MgSe2O7 [P-1] was studied in DFT-r2SCAN, where its average on-site force constant of Mg equals 152 N/m, its average on-site force constant of Se equals 953 N/m and its average on-site force constant of O equals 289 N/m.
SrBiO2Br [Cmcm] was studied in DFT-r2SCAN, where its average on-site force constant of Sr equals 102 N/m, its average on-site force constant of Bi equals 256 N/m, its average on-site force constant of O equals 155 N/m and its average on-site force constant of Br equals 30 N/m.
RbKTl2O2 [Cm] was studied in DFT-r2SCAN, where its average on-site force constant of Rb equals 43 N/m, its average on-site force constant of K equals 36 N/m, its average on-site force constant of Tl equals 96 N/m and its average on-site force constant of O equals 78 N/m.
RbEr2Cu3S5 [Cmcm] was studied in DFT-r2SCAN, where its average on-site force constant of Rb equals 38 N/m, its average on-site force constant of Er equals 142 N/m, its average on-site force constant of Cu equals 49 N/m and its average on-site force constant of S equals 123 N/m.
Within DFT-r2SCAN, Sm3MnGaS7 [P6_3] is found to have an average on-site force constant of Sm of 117 N/m, an average on-site force constant of Mn of 79 N/m, an average on-site force constant of Ga of 194 N/m and an average on-site force constant of S of 118 N/m.
stillwellite-type LBGO [P3_1] was studied in DFT-r2SCAN, where its average on-site force constant of La equals 175 N/m, its average on-site force constant of Ge equals 613 N/m, its average on-site force constant of B equals 468 N/m and its average on-site force constant of O equals 298 N/m.
Zr4RhZn [P4/mmm] was studied in DFT-r2SCAN, where its average on-site force constant of Zr equals 140 N/m, its average on-site force constant of Rh equals 54 N/m and its average on-site force constant of Zn equals 73 N/m.
Within r2SCAN+rVV10, TlTbS2 [R-3m] is found to have an average on-site force constant of Tl of 27 N/m, an average on-site force constant of Tb of 134 N/m and an average on-site force constant of S of 91 N/m.
PdIn6Ga2O8 [Fm-3m] was studied in DFT-r2SCAN, where its average on-site force constant of Pd equals 314 N/m, its average on-site force constant of In equals 179 N/m, its average on-site force constant of Ga equals 294 N/m and its average on-site force constant of O equals 171 N/m.
Within r2SCAN+rVV10, BaAu2SiSe3S [P1] is found to have an average on-site force constant of Ba of 45 N/m, an average on-site force constant of Au of 106 N/m, an average on-site force constant of Si of 247 N/m, an average on-site force constant of Se of 136 N/m and an average on-site force constant of S of 146 N/m.
Within r2SCAN+rVV10, SrMn2Sb2 [P-3m1] is found to have an average on-site force constant of Sr of 65 N/m, an average on-site force constant of Mn of 81 N/m and an average on-site force constant of Sb of 110 N/m.
Within DFT-r2SCAN, Ba2RhNbO6 [P63/mmc] is found to have an average on-site force constant of Ba of 96 N/m, an average on-site force constant of Rh of 500 N/m, an average on-site force constant of Nb of 457 N/m and an average on-site force constant of O of 190 N/m.
Within r2SCAN+rVV10, ordered CdTe0.2Se0.8 [P3m1] is found to have an average on-site force constant of Cd of 86 N/m, an average on-site force constant of Te of 118 N/m and an average on-site force constant of Se of 111 N/m.
TbScGe [I4/mmm] was studied in DFT-r2SCAN, where its average on-site force constant of Tb equals 90 N/m, its average on-site force constant of Sc equals 90 N/m and its average on-site force constant of Ge equals 94 N/m.
Within DFT-r2SCAN, LiBeSb [P6_3mc] is found to have an average on-site force constant of Li of 31 N/m, an average on-site force constant of Be of 92 N/m and an average on-site force constant of Sb of 130 N/m.
Within r2SCAN+U, perovskite HoVO3 is found to have an average on-site force constant of Ho of 219 N/m, an average on-site force constant of V of 335 N/m and an average on-site force constant of O of 195 N/m.
WRu7 [P-6m2] was studied in DFT-r2SCAN, where its average on-site force constant of W equals 236 N/m and its average on-site force constant of Ru equals 239 N/m.
Within DFT-r2SCAN, BaAs2O6 [P-31m] is found to have an average on-site force constant of Ba of 97 N/m, an average on-site force constant of As of 581 N/m and an average on-site force constant of O of 267 N/m.
Within r2SCAN+U, InSnMoO6 [P4_2nm] is found to have an average on-site force constant of In of 273 N/m, an average on-site force constant of Sn of 387 N/m, an average on-site force constant of Mo of 474 N/m and an average on-site force constant of O of 222 N/m.
Within DFT-r2SCAN, In2Ir2O7 [Fd-3m] is found to have an average on-site force constant of In of 154 N/m, an average on-site force constant of Ir of 633 N/m and an average on-site force constant of O of 218 N/m.
Within DFT-r2SCAN, Cu2MnSiS4 [I-42m] is found to have an average on-site force constant of Cu of 66 N/m, an average on-site force constant of Mn of 102 N/m, an average on-site force constant of Si of 278 N/m and an average on-site force constant of S of 171 N/m.
BaMgPF [P4/nmm] was studied in DFT-r2SCAN, where its average on-site force constant of Ba equals 88 N/m, its average on-site force constant of Mg equals 104 N/m, its average on-site force constant of P equals 107 N/m and its average on-site force constant of F equals 59 N/m.
Within r2SCAN+U, NiScF6 [R-3] is found to have an average on-site force constant of Ni of 380 N/m, an average on-site force constant of Sc of 276 N/m and an average on-site force constant of F of 123 N/m.
aurostibite (gold diantimonide) was studied in DFT-r2SCAN, where its average on-site force constant of Au equals 109 N/m and its average on-site force constant of Sb equals 107 N/m.